First-principles data

| Compound | Case | Method | Remark | log10 of the reaction rate per free site in s⁻¹ from the gas at 1 Torr and 400 °C | log10 of the reaction rate per free site in s⁻¹ from the gas at 1 Torr and 600 °C | log10 of the reaction rate per free site in s⁻¹ from the gas at 1 Torr and 800 °C | log10 of the reaction rate per free site in s⁻¹ from the gas at 1 Torr and 1000 °C | log10 k_ads→TS (k in s⁻¹) at 400 °C | log10 k_ads→TS (k in s⁻¹) at 600 °C |
|---|---|---|---|---|---|---|---|---|---|
| clean, stepped (001) surface of silicon (2×1, SB steps, rebonded edge) | reaction Si3H8(g) → SiH(SiH3)2* + H* (dissociative adsorption) at the two atoms of the upper terrace's last dimer (bare Si and bare Si), surface supercell of 4.73 nm² | transition-state theory on r2SCAN+rVV10 | this method missed its lab check on barriers; the steps were kept buckled, though a level form with spins is lower in some methods | 2.7 | 2.3 | 2.1 | 2.0 | 8.7 | 9.6 |